DFT results

3C-carborundum in F$\bar{4}$3m, Au$_\text{Si}$, total spin moment of 1 μB in the +2 charge state and 2 μB in the +1 charge state by DD-r2SCAN (remark: such values missed their lab check) → structural relaxation energy of the q = +2 state from the atomic positions of the q = +1 state 0.20 eV, HR factor, q = +2, starting at the q = +1 geometry 3.2, ħΩ (charge +2, +2/+1 configuration coordinate) 49 meV, structural relaxation energy of the q = +1 state from the atomic positions of the q = +2 state 0.22 eV, HR factor, q = +1, starting at the q = +2 geometry 3.3, ħΩ (charge +1, +2/+1 configuration coordinate) 52 meV
diamond cubic elemental silicon, (As$_\text{Si}$ + Te$_\text{Si}$) complex, total spin moment of 1 μB in the +2 charge state and 0 μB in the +1 charge state by HISS (remark: it has rearranged away from the named sites; the pair isn't bound at some charges; such values missed their lab check) → structural relaxation energy of the q = +2 state from the atomic positions of the q = +1 state 0.45 eV, structural relaxation energy of the q = +1 state from the atomic positions of the q = +2 state 0.29 eV
monoclinic hafnium dioxide, (Ti$_\text{Hf}$ + N$_\text{i}$) complex, μ$_{tot}$(q = +1) = 0 μB, μ$_{tot}$(q = 0) = 1 μB, q = 0 in a metastable atomic configuration by DD-r2SCAN (remark: one charge is never the lowest (negative U); such values missed their lab check) → structural relaxation energy of the q = +1 state from the atomic positions of the q = 0 state 0.98 eV, HR factor, q = +1, starting at the q = 0 geometry 18, ħΩ (charge +1, +1/0 configuration coordinate) 47 meV, structural relaxation energy of the q = 0 state from the atomic positions of the q = +1 state 1.00 eV, HR factor, q = 0, starting at the q = +1 geometry 19, ħΩ (charge 0, +1/0 configuration coordinate) 45 meV
A-type lanthanum(III) oxide, C$_\text{O}$, μ$_{tot}$(q = +4) = 0 μB, μ$_{tot}$(q = +3) = 1 μB, q = +4 in a metastable atomic configuration by r2SCAN (remark: one charge is never the lowest (negative U); such values missed their lab check) → structural relaxation energy of the q = +4 state from the atomic positions of the q = +3 state 1.22 eV, HR factor, q = +4, starting at the q = +3 geometry 38, ħΩ (charge +4, +4/+3 configuration coordinate) 28 meV, structural relaxation energy of the q = +3 state from the atomic positions of the q = +4 state 1.18 eV, HR factor, q = +3, starting at the q = +4 geometry 39, ħΩ (charge +3, +4/+3 configuration coordinate) 25 meV
wurtzite gallium mononitride, (O$_\text{N}$ + H$_\text{i}$) complex, μ$_{tot}$(q = +1) = 1 μB, μ$_{tot}$(q = 0) = 0 μB, q = +1 in a metastable atomic configuration by DD-r2SCAN (remark: one charge is never the lowest (negative U); the pair isn't bound at some charges; such values missed their lab check) → structural relaxation energy of the q = +1 state from the atomic positions of the q = 0 state 0.95 eV, HR factor, q = +1, starting at the q = 0 geometry 23, ħΩ (charge +1, +1/0 configuration coordinate) 38 meV, structural relaxation energy of the q = 0 state from the atomic positions of the q = +1 state 1.31 eV, HR factor, q = 0, starting at the q = +1 geometry 26, ħΩ (charge 0, +1/0 configuration coordinate) 47 meV
low quartz (silicon(IV) oxide), (C$_\text{Si}$ + H$_\text{i}$) complex, μ$_{tot}$(q = 0) = 1 μB, μ$_{tot}$(q = -1) = 0 μB, q = 0 in a metastable atomic configuration by HISS (remark: one charge is never the lowest (negative U); such values missed their lab check) → structural relaxation energy of the q = 0 state from the atomic positions of the q = -1 state 2.53 eV, HR factor, q = 0, starting at the q = -1 geometry 20, ħΩ (charge 0, 0/-1 configuration coordinate) 124 meV, structural relaxation energy of the q = -1 state from the atomic positions of the q = 0 state 3.24 eV, HR factor, q = -1, starting at the q = 0 geometry 31, ħΩ (charge -1, 0/-1 configuration coordinate) 103 meV
ZrSiO4 in I41/amd, P on Si's site, net spin 0 μB at charge +1 and 1 μB at charge 0 by DD-r2SCAN (remark: one charge is never the lowest (negative U); such values missed their lab check) → structural relaxation energy of the q = +1 state from the atomic positions of the q = 0 state 0.94 eV, HR factor, q = +1, starting at the q = 0 geometry 15, ħΩ (charge +1, +1/0 configuration coordinate) 55 meV, ħΩ (charge 0, +1/0 configuration coordinate) 53 meV, full width at half maximum of the emission band at 0 K for hole capture at charge 0 0.59 eV
hafnium zirconate in Pc, (Sc$_\text{Hf}$ + H$_\text{i}$) complex, total spin moment of 0 μB in the 0 charge state and 1 μB in the -1 charge state by HSE06 (remark: one charge is never the lowest (negative U); such values missed their lab check) → structural relaxation energy of the q = 0 state from the atomic positions of the q = -1 state 1.14 eV, HR factor, q = 0, starting at the q = -1 geometry 22, ħΩ (charge 0, 0/-1 configuration coordinate) 46 meV, ħΩ (charge -1, 0/-1 configuration coordinate) 41 meV
rock-salt magnesium monoxide, Fe$_\text{Mg}$, total spin moment of 4 μB in the 0 charge state and 3 μB in the -1 charge state by HSE06 (remark: such values missed their lab check) → structural relaxation energy of the q = 0 state from the atomic positions of the q = -1 state 1.25 eV, HR factor, q = 0, starting at the q = -1 geometry 16, ħΩ (charge 0, 0/-1 configuration coordinate) 71 meV, structural relaxation energy of the q = -1 state from the atomic positions of the q = 0 state 1.23 eV, HR factor, q = -1, starting at the q = 0 geometry 16, ħΩ (charge -1, 0/-1 configuration coordinate) 69 meV
diamond-cubic germanium, Ru$_\text{Ge}$ by r2SCAN with HSE06 band edges (remark: an unsure finite-size correction; unreliable, as a larger cell changes the relaxation energy greatly; this method missed its lab check on levels) → reorganization energy for hole capture by the q = -1 defect 0.17 eV
fluorite calcium difluoride, La$_\text{Ca}$, μ$_{tot}$(q = 0) = 1 μB, μ$_{tot}$(q = -1) = 0 μB, q = -1 in a metastable atomic configuration by HISS (remark: a lower electronic state was found; such values missed their lab check) → structural relaxation energy of the q = 0 state from the atomic positions of the q = -1 state 1.41 eV, HR factor, q = 0, starting at the q = -1 geometry 34, ħΩ (charge 0, 0/-1 configuration coordinate) 35 meV, structural relaxation energy of the q = -1 state from the atomic positions of the q = 0 state 1.20 eV, HR factor, q = -1, starting at the q = 0 geometry 27, ħΩ (charge -1, 0/-1 configuration coordinate) 36 meV
2H-aluminium nitride, Ta$_\text{Al}$, total spin moment of 1 μB in the +1 charge state and 2 μB in the 0 charge state by DD-r2SCAN (remark: such values missed their lab check) → structural relaxation energy of the q = +1 state from the atomic positions of the q = 0 state 0.82 eV, HR factor, q = +1, starting at the q = 0 geometry 18, ħΩ (charge +1, +1/0 configuration coordinate) 39 meV, structural relaxation energy of the q = 0 state from the atomic positions of the q = +1 state 0.80 eV, HR factor, q = 0, starting at the q = +1 geometry 18, ħΩ (charge 0, +1/0 configuration coordinate) 38 meV
cubic indium sesquioxide, (Hf$_\text{In}$ + V$_\text{O}$) complex, on In bonded to 6 O at 2.19 Å on average, magnetization 1 μB per cell at charge +2 and 0 μB per cell at charge +1 by DD-r2SCAN (remark: the pair isn't bound at some charges; from an extrapolated curve; such values missed their lab check) → structural relaxation energy of the q = +1 state from the atomic positions of the q = +2 state 0.56 eV, HR factor, q = +1, starting at the q = +2 geometry 22
corundum (aluminium oxide), Au$_\text{Al}$, total spin moment of 2 μB in the 0 charge state and 1 μB in the -1 charge state by HSE06 (remark: such values missed their lab check) → structural relaxation energy of the q = 0 state from the atomic positions of the q = -1 state 1.35 eV, HR factor, q = 0, starting at the q = -1 geometry 32, ħΩ (charge 0, 0/-1 configuration coordinate) 33 meV, structural relaxation energy of the q = -1 state from the atomic positions of the q = 0 state 1.43 eV, HR factor, q = -1, starting at the q = 0 geometry 36, ħΩ (charge -1, 0/-1 configuration coordinate) 32 meV
baddeleyite (zirconium oxide), Be$_\text{Zr}$, total spin moment of 1 μB in the -1 charge state and 0 μB in the -2 charge state by HISS (remark: it has rearranged away from the named sites; one charge is never the lowest (negative U); such values missed their lab check) → structural relaxation energy of the q = -1 state from the atomic positions of the q = -2 state 1.37 eV, HR factor, q = -1, starting at the q = -2 geometry 32, ħΩ (charge -1, -1/-2 configuration coordinate) 38 meV, structural relaxation energy of the q = -2 state from the atomic positions of the q = -1 state 1.57 eV, HR factor, q = -2, starting at the q = -1 geometry 34, ħΩ (charge -2, -1/-2 configuration coordinate) 43 meV
rutile TiO2 in P42/mnm, Hg on Ti's site, net spin 0 μB at charge 0 and 1 μB at charge -1, in a metastable form at charge 0 by DD-r2SCAN (remark: one charge is never the lowest (negative U); depends on the cell's size; such values missed their lab check) → structural relaxation energy of the q = 0 state from the atomic positions of the q = -1 state 0.86 eV, HR factor, q = 0, starting at the q = -1 geometry 14, ħΩ (charge 0, 0/-1 configuration coordinate) 51 meV, structural relaxation energy of the q = -1 state from the atomic positions of the q = 0 state 1.01 eV, HR factor, q = -1, starting at the q = 0 geometry 18, ħΩ (charge -1, 0/-1 configuration coordinate) 51 meV
β-trisilicon tetranitride, Ta$_\text{i}$, total spin moment of 2 μB in the +1 charge state and 1 μB in the 0 charge state by HSE06 (remark: such values missed their lab check) → structural relaxation energy of the q = +1 state from the atomic positions of the q = 0 state 0.65 eV, HR factor, q = +1, starting at the q = 0 geometry 9.3, ħΩ (charge +1, +1/0 configuration coordinate) 57 meV, structural relaxation energy of the q = 0 state from the atomic positions of the q = +1 state 0.60 eV, HR factor, q = 0, starting at the q = +1 geometry 8.8, ħΩ (charge 0, +1/0 configuration coordinate) 54 meV
Ge$_4$Se$_3$S in P$\bar{1}$, W$_\text{i}$, alloy with ordered site occupancies by r2SCAN+rVV10 with HSE06 band edges (remark: a lower state may be missing; a charge may not be stable; unreliable, as a larger cell changes the relaxation energy greatly) → d$_{FC}$ (electron capture, initial charge state +1) 0.20 eV, mean energy of the phonons coupled to electron capture by a center of charge +1 28 meV
cubic diamond (carbon), Ag$_\text{C}$, total spin moment of 1 μB in the +2 charge state and 2 μB in the +1 charge state by DD-r2SCAN (remark: the spin is unsure; such values missed their lab check) → structural relaxation energy of the q = +2 state from the atomic positions of the q = +1 state 0.18 eV, HR factor, q = +2, starting at the q = +1 geometry 5.4, ħΩ (charge +2, +2/+1 configuration coordinate) 33 meV, structural relaxation energy of the q = +1 state from the atomic positions of the q = +2 state 0.18 eV, HR factor, q = +1, starting at the q = +2 geometry 5.5, ħΩ (charge +1, +2/+1 configuration coordinate) 34 meV
zinc-blende aluminium antimonide, Ca$_\text{Al}$ by r2SCAN+rVV10 with HSE06 band edges (remark: unreliable, as a larger cell changes the relaxation energy greatly; this method missed its lab check on levels) → d$_{FC}$ (electron capture, initial charge state 0) 0.30 eV, mean energy of the phonons coupled to electron capture by a center of charge 0 20 meV
gallium(III) antimonide-I, Cr$_\text{Ga}$, total spin moment of 3 μB in the 0 charge state and 4 μB in the -1 charge state by HSE06 (remark: may be a broken-symmetry spin state; such values missed their lab check) → structural relaxation energy of the q = 0 state from the atomic positions of the q = -1 state 0.09 eV, HR factor, q = 0, starting at the q = -1 geometry 11, ħΩ (charge 0, 0/-1 configuration coordinate) 8 meV, structural relaxation energy of the q = -1 state from the atomic positions of the q = 0 state 0.09 eV, HR factor, q = -1, starting at the q = 0 geometry 11, ħΩ (charge -1, 0/-1 configuration coordinate) 7 meV
bromellite (beryllium monoxide), F$_\text{O}$, total spin moment of 0 μB in the +1 charge state and 1 μB in the 0 charge state by HISS (remark: one charge is never the lowest (negative U); such values missed their lab check) → structural relaxation energy of the q = +1 state from the atomic positions of the q = 0 state 2.90 eV, HR factor, q = +1, starting at the q = 0 geometry 49, ħΩ (charge +1, +1/0 configuration coordinate) 55 meV, ħΩ (charge 0, +1/0 configuration coordinate) 55 meV, full width at half maximum of the emission band at 0 K for hole capture at charge 0 0.98 eV
beta-gallia, (N$_\text{O}$ + H$_\text{i}$) complex, O site surrounded by 3 Ga atoms averaging 1.87 Å away, m$_{tot}$(q = +1) = 1 μB, m$_{tot}$(q = 0) = 0 μB, q = +1 not in its ground-state configuration by DD-r2SCAN (remark: one charge is never the lowest (negative U); from an extrapolated curve; such values missed their lab check) → structural relaxation energy of the q = +1 state from the atomic positions of the q = 0 state 1.29 eV, HR factor, q = +1, starting at the q = 0 geometry 37
zinc-blende ZnSe in F$\bar{4}$3m, H$_\text{i}$, total spin moment of 0 μB in the +1 charge state and 1 μB in the 0 charge state by HSE06 (remark: a lower electronic state was found; one charge is never the lowest (negative U); from an extrapolated curve; such values missed their lab check) → structural relaxation energy of the q = 0 state from the atomic positions of the q = +1 state 1.38 eV